DFT results

## Zr2CuAl (I4/mmm, tetragonal)
PET-MAD-S 1.6 (machine-learned potential) results
mean atomic volume: 18 A^3/atom

## TaIrCoAl (R3m, rhombohedral), under biaxial strain of -3% in the (110) plane
MACE-MPA-0 (machine-learned potential) results
maximum phonon frequency at Γ (simulation cell): 336.6 cm-1
strain energy: 30.69 meV per atom
mean in-plane stress σ∥ (positive = tensile): -12.49 GPa

## BaCaCu2P2 (P-3m1, trigonal)
r²SCAN results
ΔEf: -0.9 eV/atom

## famatinite (Cu3SbS4), -1% uniaxial deformation along [100]
rev-vdW-DF2 results
DOS near EF (about ±0.2 eV): 0.195 states/eV per atom

## ZnHg4Se5 (I-4, tetragonal)
PBEsol results
computed bandgap: 0.0 eV

## BaSr2Bi2 (P-3m1)
PBEsol results
remark: doubtful: two programs disagree under PBEsol
harmonic mean of the directional hole effective masses: 0.209 mₑ

## Hf2SeS (Imma, orthorhombic)
r²SCAN results
mean atomic volume: 19 A^3/atom

## NaGeSb (P63mc, hexagonal)
PET-OMat-S (machine-learned potential) results
remark: without LO-TO splitting
highest phonon wavenumber at q = 0 (without LO–TO splitting): 218 cm-1